Simulation summary

DFT-r2SCAN gives ZnGaN2 [P3m1] a magnetization M of 0.00 μ_B/atom.
PBE0 gives Ruddlesden-Popper Sr2HfO4 [I4/mmm] a magnetization M of 0.00 μ_B/atom.
DFT-r2SCAN predicts that Ca3HfO5 [C2/m] has a magnetization M of 0.00 μ_B/atom.
DFT-r2SCAN gives Pt4Au5P [C2/m] a magnetization M of 0.00 μ_B/atom.
r²SCAN+U predicts that NiAs2O6 [P-31m] has a magnetization M of 0.00 μ_B/atom.
DFT-r2SCAN gives Ti2TaB6 [P6/mmm] a magnetization M of 0.00 μ_B/atom.
DFT-r2SCAN predicts that TaMnSi2 [Pnma] has a magnetization M of 0.00 μ_B/atom.
r²SCAN+rVV10 predicts that Rb2MgSnTe4 [I-42m] has a magnetization M of 0.00 μ_B/atom.
DFT-r2SCAN gives WRh [Pmma] a magnetization M of 0.00 μ_B/atom.
DFT-r2SCAN predicts that YRh2Pt5Al4 [I4/mmm] has a magnetization M of 0.00 μ_B/atom.
DFT-r2SCAN gives ScV2Ge [P4mm] a magnetization M of 0.21 μ_B/atom.
DFT-r2SCAN predicts that LaSc3Si3 [P2_1/c] (remark: the magnetic order is undecided) has a magnetization M of 0.08 μ_B/atom.